{"formula": "ordered PbSnSeS0.5Te0.5", "sg": "Cm", "case": "biaxial ε∥ = +2%, (001) plane", "xc": "HSE06 hybrid DFT", "theoretical band gap [eV]": 0.55}
{"formula": "NbVW2", "sg": "F-43m", "xc": "PBEsol+DMFT", "theoretical band gap [eV]": 0.00}
{"formula": "NaYLuF7", "sg": "Amm2", "xc": "r2SCAN meta-GGA", "mean electron effective mass [electron masses]": 0.63}
{"formula": "CaSnO3", "sg": "Cmcm", "case": "uniaxially strained by +1% along [100]", "xc": "r2SCAN meta-GGA", "theoretical smallest direct gap [eV]": 3.227}